Computed values

SiAs2S5 (C2) by r²SCAN+rVV10 -> volume 28.6 Å³/atom